Calculated properties

[r²SCAN] magnesium interstitial in amorphous Si4O5N2, charge 0, mean over cells' lowest sites (remark: this method missed its lab check; a learned potential made the glass): distance from Mg to its nearest atom = 1.99 Å
[r²SCAN] an extra Mg atom in amorphous SiOCN with 11% H, charge 0, mean over cells' lowest sites (remark: this method missed its lab check; the glass is a bond-switching model): distance from Mg to its nearest atom = 1.83 Å